First-principles data

ZrTi4Pt3Si8 (space group Pm), substitutional palladium on the platinum site (site 2 of 3), 1 of 6 replaced by DFT-r2SCAN -> ΔE_sub 0.21 eV
TiNbSi2As2 (space group P4mm), substitutional molybdenum on the titanium site, 1 of 4 replaced by AM05 (remark: doubtful: it includes the strain energy of another functional's geometry) -> ΔE_sub 0.79 eV
NiAs-type TiSe, substitutional hafnium on the titanium site, 1 of 18 replaced by DFT-PBEsol -> ΔE_sub 0.19 eV
Sr3Mn2O7 (space group I4/mmm), Fe substituting for Mn, 1 in 8 by DFT-PBEsol (remark: not the ground state) -> ΔE_sub 1.36 eV
Cu3SbSe4 (space group P-43m), substitutional bismuth on the selenium site, 1 of 16 replaced by PET-MAD-S 1.6 (machine-learned potential) -> ΔE_sub 1.01 eV
Ba2LaIrO6 (space group R-3), substitutional fluorine on the oxygen site, 1 of 18 replaced by SevenNet-l3i5 (machine-learned potential) -> ΔE_sub -1.35 eV
Ir3Zn7 (space group P-1), substitutional mercury on the zinc site (site 4 of 4), 1 of 21 replaced by DFT-PBEsol -> ΔE_sub 0.87 eV
Rb2NaCuF6 (space group Fm-3m), Au substituting for Cu, 1 in 4 by DFT-HSE06 (remark: doubtful: it includes the strain energy of another functional's geometry) -> ΔE_sub 2.92 eV